DFT results

Y3Cu4Si4 (space group Immm)
functional: r²SCAN
ρ × λ (worst axis): 49.8 ×10⁻¹⁶ Ω m²

NbRhIrPt (space group Pmmm)
functional: r²SCAN
ρ × λ (worst axis): 11.2 ×10⁻¹⁶ Ω m²

Ba5Sr2Au4 (space group C2/m)
functional: r²SCAN
ρ × λ (worst axis): 45.4 ×10⁻¹⁶ Ω m²
spin polarisation of the current: 5 %

Sc3ZrSn2 (space group P-4m2)
functional: r²SCAN
ρ × λ (worst axis): 79.3 ×10⁻¹⁶ Ω m²